Task: estimate the r2SCAN+rVV10 result for wurtzite AlN with Zn on 8.33% of the cation sites and Si on 8.33% of the cation sites ((0001) film at +2% biaxial strain, one quasi-random Al40Zn4Si4N48 cell) (remark: this method missed its lab check).
Answer: piezoelectric coupling coefficient k_t^2 10.1 %

Task: estimate the r2SCAN+rVV10 result for wurtzite ZnO doped with 50% Mg on the cation sites ((0001) film at -2% biaxial strain, one quasi-random Zn24Mg24O48 cell) (remark: not checked against measurements).
Answer: piezoelectric coupling coefficient k_t^2 9.0 %